Simulation summary

GGA-PBEsol run on AlAg3 in R-3m finished: V/N = 16 Å3/atom